DFT results

Crystal  System  Functional  Remark  Adsorption energy (negative if bound) [eV]
Mo(CO)6 on an a-SiO2 slab with a surface density of 4.1 F per nm²  undissociated, 0.69 molecules/nm²  RPBE-D3//r²SCAN+rVV10  not checked against measurements; one small patch, and a learned potential made the glass; the surface is metastable, as it has a lower form  -0.57